{"formula": "interstitial B at the coincidence interface of B20 CoSi(001) with two sheets of graphene", "case": "one solute atom per 0.77 nm², matched at 4:15 surface cells, rotated by 15°, graphene strained by 0.8% and -3%", "xc": "RPBE+D4", "remark": "not checked against measurements; an idealized interface, with no sites tried inside the graphene; the interface was relaxed in a higher electronic state", "segregation energy for the energetically preferred site, interstitial solute in bulk CoSi as reference (negative = stable segregation) [eV]": -1.54}
{"formula": "the aqueous half-reaction [TiOCl4(H2O)]²⁻ + H⁺ + e⁻ ⇌ [TiCl4(OH)(H2O)]²⁻", "xc": "ωB97M-V/SMD//B3LYP-D4 with 12 explicit outer waters", "remark": "the method's mean absolute error on like measurements is 0.19 V", "standard-state reduction potential referenced to SHE [V]": 0.25}